Computed values

Crystal	Space group	Case	Theory	Remark	Result
CaN	C2/m, No. 12	(001) slab, Ca termination above N, from the bulk band edges	DFT (r2SCAN)	-	valence band maximum below the vacuum level 1.81 eV
cubic NiP2	Pa-3	(110) surface, ending in P over Ni2P2	DFT (r2SCAN)	-	surface energy 1.53 J/m2
Ca2Pd3Al	R-3m, No. 166	(0001) slab, a half layer of Al termination above Ca	DFT (r2SCAN)	-	mean tensile surface stress (τ11 + τ22)/2 1.9 N/m
Ni0.125Zn0.875WO4	P2/c, No. 13	random-alloy phase	r2SCAN+U	-	mixing energy per atom (ΔE_mix) 0.2 meV per atom; ΔH_mix/[x(1 − x)] 0.013 eV per shared site; net spin magnetic moment per atom 0.00 μB per atom; density 7.91 g cm⁻³; departure of the cell volume from Vegard's law (positive if larger) 0.0 %
Si2ON2 (disilicon dinitride oxide)	Cmc21, No. 36	molybdenum interstitial, in the growth that favours it most	r2SCAN with HSE06 band edges	further charges may be stable	formation energy ΔEf with the Fermi level at the center of the bandgap 6.50 eV
PdPtSe4	C2/m, No. 12	-	r2SCAN+rVV10	-	calculated band gap energy Eg of the free-standing monolayer 0.87 eV; calculated lowest single-layer direct bandgap 1.17 eV; calculated single-layer band gap including spin-orbit interaction 0.68 eV
yavapaiite-type BaSn(PO4)2	-	aluminum atom occupying a tin lattice site	r2SCAN with HSE06 band edges	further charges may be stable	charge-state transition level (0/−) referenced to the VBM 1.78 eV; charge-state transition level (0/−) under the CBM 4.16 eV
C8H4O4Sn	C2, No. 5	(20-1) slab, H (out of HC) termination above HO (out of HCO), C, C (out of HCO), C (out of HC) and C, from the bulk band edges	hybrid DFT (HSE06)	-	electron affinity 3.26 eV
KCuZrSe3	Cmcm	Mg on Cu's site, in the growth that favours it most	r2SCAN with HSE06 band edges	-	formation energy ΔEf with the Fermi level at the center of the bandgap 0.24 eV
Bi2Sn2Te5	P-3m1, No. 164	-	r2SCAN+rVV10	-	E_f -0.25 eV per atom
Ba4AgZn3	Pmm2, No. 25	(001) slab, Ba termination above Zn and Ag and, on the other side, Ba termination above Zn, Zn, Ba, Ba and Ag	DFT (r2SCAN)	-	mean specific surface energy 0.31 J/m2; azimuthally averaged mean surface stress (tensile > 0) 0.5 N/m
orthorhombic calcium hydride	-	hydrogen vacancy, site 4c at 0.36 0.25 0.43	r2SCAN with HSE06 band edges	further charges may be stable	PL FWHM (300 K, hole capture, initial charge 0) 0.69 eV
tetragonal Fe2B	I4/mcm	dilute Co solute	DFT (r2SCAN)	it replaces Fe	enthalpy of dissolution per solute atom at saturation 0.11 eV; change in volume on solute incorporation -1.2 Å³ per solute atom; μ_solute 1.6 μB
MgB4	Pnma	(001) surface, ending in 2 B over MgB2	DFT (r2SCAN)	-	work function 4.54 eV
L10 CoPt	P4/mmm	dilute In solute	DFT (r2SCAN)	it replaces Co; with a chemical potential of -0.1 eV for the replaced atom	impurity solution energy relative to its pure element -0.51 eV
ferroelectric orthorhombic hafnium oxide	-	aluminum atom occupying a hafnium lattice site paired with a tantalum atom occupying a hafnium lattice site	DFT (r2SCAN)	some electrons of Al_Hf–Ta_Hf(-4) may be the host's own; Al_Hf–Ta_Hf(-4) may not be converged; some electrons of Al_Hf–Ta_Hf(-5) may be the host's own; Al_Hf–Ta_Hf(-5) may not be converged	charge-state transition level (4−/5−) referenced to the VBM 4.83 eV
niobium iron antimonide half-Heusler	-	arsenic atom occupying an antimony lattice site, in the growth that favours it most	r2SCAN with HSE06 band edges	-	formation energy (charge 0, Fermi level at VBM) 0.52 eV
α-Al2O3	R-3c	C on O's site next to Zr on Al's site	hybrid DFT (HSE06)	C_O–Zr_Al(-2) is lower with its parts further apart; C_O–Zr_Al(-2) has rearranged away from the named sites; the host may rearrange around C_O–Zr_Al(-2); C_O–Zr_Al(-3) has rearranged away from the named sites; the host may rearrange around C_O–Zr_Al(-3)	charge-state transition level (2−/3−) referenced to the VBM 8.04 eV; charge-state transition level (2−/3−) under the CBM 0.06 eV
ilmenite-type zinc metagermanate	R-3, No. 148	interstitial germanium	r2SCAN with HSE06 band edges	further charges may be stable	charge-state transition level (4+/2+) referenced to the VBM 3.08 eV; charge-state transition level (4+/2+) under the CBM 1.34 eV; charge-state transition level (2+/0) referenced to the VBM 4.31 eV; charge-state transition level (2+/0) under the CBM 0.11 eV
KAgHfTe2Se	P21/m, No. 11	strontium atom occupying a silver lattice site	hybrid DFT (HSE06)	-	charge-state transition level (+/0) referenced to the VBM 0.59 eV; charge-state transition level (+/0) under the CBM 0.03 eV
Ba2TiOF6	Cc, No. 9	barium vacancy, site 4a at 0 0.12 0	r2SCAN with HSE06 band edges	further charges may be stable	zero-phonon energy for electron capture at a centre of charge -1 3.44 eV; reorganisation energy λ for electron capture by a centre of charge -1 2.36 eV; ⟨ħω⟩ (e⁻ capture, initial q = -1) 49 meV; lower-bound Huang-Rhys factor for capture of an electron by the defect with charge -1 48.6; classical barrier height Eb for radiationless electron capture at defect charge -1 0.12 eV; luminescence band maximum for radiative capture of an electron by the defect with charge -1 1.08 eV
Mg3Se2S	Cc	Se vacancy, site 4a at 0.38 0.08 0.13	DD-RSH-CAM	further charges may be stable	charge-state transition level (2+/0) referenced to the VBM 2.81 eV; charge-state transition level (2+/0) under the CBM 2.00 eV; charge-state transition level (0/−) referenced to the VBM 4.52 eV; charge-state transition level (0/−) under the CBM 0.28 eV
Sn3O4 (tritin tetroxide)	P21/c, No. 14	-	r2SCAN+rVV10	-	E_above_hull 25 meV per atom; cohesive energy 4.76 eV per atom; density 6.18 g cm⁻³; E_form (SOC) -1.640 eV per atom
Nb3TeBr4Cl3	P3m1, No. 156	-	r2SCAN+rVV10	-	calculated direct band gap with SOC 0.92 eV